Computed values

amorphous oxide with a metal composition of In:Ga:Zn = 2:3:1, Zn atom (neighbours O at 2.01, 2.03, 2.06 and 2.07 Å; H at 1.92 Å; nearest metal In at 3.19 Å; 1.92 Å from the defect) at an O vacancy holding one H (charge 0; as H on metal; the missing O was bonded to 1 In, 1 Ga and 1 Zn; nearest metals In at 1.9 Å, Zn at 2.1 Å, Ga at 2.3 Å, In at 3.3 Å and In at 3.4 Å) | LAK on r2SCAN geometries (remark: a learned potential made the glass; it may ionize in a larger cell; this form is never the stable one in HSE06) | atomic s spin population ρs in the PAW sphere: 0.005 electrons | spin-up minus spin-down p occupancy of the atom's PAW sphere: 0.006 electrons | d contribution to the atomic spin moment inside the PAW sphere: 0.009 electrons
amorphous In-Ga-Zn oxide (In:Ga:Zn = 1:3:6), Zn atom (neighbours O at 1.95, 1.96 and 2.20 Å; nearest metal Zn at 2.72 Å; 1.81 Å from the defect) with the most spin in its sphere at an O vacancy (charge +1; the missing O was bonded to 1 Ga and 3 Zn; nearest metals Zn at 1.8 Å, Zn at 2.1 Å, Zn at 2.3 Å, Ga at 2.7 Å and Zn at 2.9 Å) | r²SCAN (remark: a learned potential made the glass; this form is never the stable one in HSE06) | atomic s spin population ρs in the PAW sphere: 0.079 electrons | spin-up minus spin-down p occupancy of the atom's PAW sphere: 0.065 electrons | d contribution to the atomic spin moment inside the PAW sphere: 0.004 electrons
a-InGaO (In:Ga = 1:2), In atom (neighbours O at 2.10, 2.15, 2.15, 2.16 and 2.28 Å; nearest metal Ga at 3.01 Å; 2.02 Å from the defect) at an O vacancy (charge +1; the missing O was bonded to 2 In and 2 Ga; nearest metals Ga at 1.7 Å, In at 2.0 Å, In at 2.4 Å, Ga at 2.5 Å and Ga at 3.4 Å) | r²SCAN (remark: a learned potential made the glass; this form is never the stable one in HSE06) | atomic s spin population ρs in the PAW sphere: 0.038 electrons | spin-up minus spin-down p occupancy of the atom's PAW sphere: 0.041 electrons | d contribution to the atomic spin moment inside the PAW sphere: 0.016 electrons
a-InGaO (In:Ga = 1:5), O atom (neighbours Ga at 1.78 Å (which has 3 O), Ga at 1.91 Å (4 O), Ga at 2.11 Å (5 O); 2.77 Å from the defect) at an O vacancy holding two H (charge +1; as H2; the missing O was bonded to 1 In and 2 Ga; nearest metals Ga at 1.9 Å, Ga at 2.2 Å, In at 2.4 Å, Ga at 3.3 Å and Ga at 3.6 Å) | HSE06 on r2SCAN geometries (remark: a learned potential made the glass; this form is never the stable one in HSE06) | atomic s spin population ρs in the PAW sphere: 0.002 electrons | spin-up minus spin-down p occupancy of the atom's PAW sphere: 0.027 electrons
amorphous InGaZnO4 of low density (5.24 g/cm³), Zn atom (neighbours O at 1.86, 1.94, 2.14 and 2.17 Å; H at 1.76 Å; nearest metal Zn at 2.87 Å; 1.76 Å from the defect) at interstitial H (charge 0; as H on metal; nearest metals Zn at 1.8 Å, Ga at 3.1 Å, Zn at 3.2 Å, In at 3.2 Å and In at 3.3 Å) | r²SCAN (remark: a learned potential made the glass; this form is never the stable one in HSE06) | atomic s spin population ρs in the PAW sphere: -0.019 electrons | spin-up minus spin-down p occupancy of the atom's PAW sphere: 0.011 electrons | d contribution to the atomic spin moment inside the PAW sphere: 0.083 electrons
a-GaZnO (Ga:Zn = 5:1), O atom (neighbours Ga at 1.90 Å (which has 4 O), Ga at 1.92 Å (4 O), Zn at 2.01 Å (4 O); 2.64 Å from the defect) at an O vacancy (charge +1; the missing O was bonded to 3 Ga; nearest metals Ga at 1.7 Å, Ga at 1.7 Å, Ga at 1.9 Å, Ga at 3.2 Å and Zn at 3.3 Å) | HSE06 on r2SCAN geometries (remark: a learned potential made the glass; this form is never the stable one in HSE06) | atomic s spin population ρs in the PAW sphere: 0.021 electrons | spin-up minus spin-down p occupancy of the atom's PAW sphere: 0.076 electrons
amorphous In-Ga oxide (In:Ga = 1:1), O atom (neighbours Ga at 2.06 Å (which has 4 O), In at 2.12 Å (6 O), In at 2.27 Å (5 O), In at 2.29 Å (7 O); 3.04 Å from the defect) at an O vacancy (charge +1; the missing O was bonded to 1 In and 2 Ga; nearest metals Ga at 1.7 Å, Ga at 1.8 Å, In at 2.5 Å, In at 3.5 Å and In at 3.8 Å) | HSE06 on r2SCAN geometries (remark: a learned potential made the glass; this form is never the stable one in HSE06) | atomic s spin population ρs in the PAW sphere: 0.005 electrons | spin-up minus spin-down p occupancy of the atom's PAW sphere: 0.050 electrons
amorphous In-Ga-Zn oxide (In:Ga:Zn = 1:4:1), O atom (neighbours Ga at 1.86 Å (which has 3 O), Ga at 1.90 Å (5 O), Ga at 1.90 Å (4 O); 2.12 Å from the defect) at an O vacancy (charge +1; the missing O was bonded to 3 Ga; nearest metals Ga at 1.6 Å, Ga at 1.8 Å, Ga at 2.4 Å, Ga at 3.6 Å and Ga at 3.7 Å) | HSE06 on r2SCAN geometries (remark: a learned potential made the glass; this form is never the stable one in HSE06) | atomic s spin population ρs in the PAW sphere: 0.008 electrons | spin-up minus spin-down p occupancy of the atom's PAW sphere: 0.052 electrons
amorphous In-Ga-Zn oxide (In:Ga:Zn = 3:2:1), In atom (neighbours O at 2.10, 2.12, 2.12, 2.17 and 2.19 Å; nearest metal Ga at 3.00 Å; 3.94 Å from the defect) at an O vacancy (charge +1; the missing O was bonded to 1 In, 1 Ga and 2 Zn; nearest metals Ga at 1.9 Å, Zn at 2.2 Å, Zn at 2.2 Å, In at 2.4 Å and In at 3.5 Å) | r²SCAN (remark: a learned potential made the glass; it may ionize in a larger cell; this form is never the stable one in HSE06) | atomic s spin population ρs in the PAW sphere: 0.004 electrons | spin-up minus spin-down p occupancy of the atom's PAW sphere: 0.001 electrons | d contribution to the atomic spin moment inside the PAW sphere: 0.001 electrons
a-InGaO (In:Ga = 2:1), Ga atom (neighbours O at 1.87, 1.88, 1.90 and 1.91 Å; nearest metal In at 3.14 Å; 4.4 Å from the defect) at an O vacancy (charge +1; the missing O was bonded to 4 In; nearest metals In at 2.1 Å, In at 2.2 Å, In at 2.3 Å, In at 2.7 Å and Ga at 3.6 Å) | HSE06 on r2SCAN geometries (remark: a learned potential made the glass; this form is never the stable one in HSE06) | atomic s spin population ρs in the PAW sphere: 0.003 electrons | spin-up minus spin-down p occupancy of the atom's PAW sphere: 0.003 electrons | d contribution to the atomic spin moment inside the PAW sphere: 0.001 electrons
amorphous oxide with a metal composition of In:Ga:Zn = 4:2:3, In atom (neighbours O at 2.10, 2.12, 2.19, 2.22 and 2.26 Å; H at 2.01 Å; nearest metal Zn at 3.03 Å; 2.01 Å from the defect) at interstitial H (charge 0; as H on metal; nearest metals In at 2.0 Å, In at 2.2 Å, Ga at 2.3 Å, In at 2.5 Å and In at 3.3 Å) | r²SCAN (remark: a learned potential made the glass; this form is never the stable one in HSE06) | atomic s spin population ρs in the PAW sphere: -0.001 electrons | spin-up minus spin-down p occupancy of the atom's PAW sphere: 0.015 electrons | d contribution to the atomic spin moment inside the PAW sphere: 0.015 electrons
Ga2O3 (amorphous), Ga atom (neighbours O at 1.86, 1.88, 1.89 and 1.92 Å; nearest metal Ga at 2.99 Å; 3.99 Å from the defect) at an O vacancy holding one H (charge 0; as H on metal; the missing O was bonded to 3 Ga; nearest metals Ga at 1.2 Å, Ga at 1.8 Å, Ga at 2.5 Å, Ga at 3.1 Å and Ga at 3.2 Å) | LAK on r2SCAN geometries (remark: a learned potential made the glass; this form is never the stable one in HSE06) | atomic s spin population ρs in the PAW sphere: 0.002 electrons | spin-up minus spin-down p occupancy of the atom's PAW sphere: 0.002 electrons | d contribution to the atomic spin moment inside the PAW sphere: 0.001 electrons